First-principles data

We ran r2SCAN with HSE06 band edges on a vanadium self-interstitial in m-LaVO4 and found that its classical hole capture barrier from the configuration coordinate diagram (initial charge +2) is 0.84 eV. When N(B) in hexagonal BN is calculated with r2SCAN+rVV10 with HSE06 band edges (remark: further charges may be stable; The perfect crystal gains by a distortion that a defect or a carrier set off in another calculation, so it is probably unstable at 0 K, and these numbers are for the undistorted form), the classical barrier height E_b for radiationless electron capture at defect charge +1 is 1.02 eV.